Hg$_{4}$S$_{3}$Se$_{3}$Zn$_{2}$ (P1) by HISS+SOC => computed band gap 1.27 eV